Simulation summary

Rb3Na(SeO3)2 (No. 164) by HSE06 => computed E_gap 5.49 eV
SrIrAlSi2 (I-4m2) by r2SCAN => interband ε_2 averaged over 800–2500 nm 22
NaPbN (No. 2) by r2SCAN => density of states at the Fermi level with spin-orbit coupling 0.49 per eV per atom
La5Cu (C2/m) by r2SCAN => net magnetic moment μ 0.00 μB per atom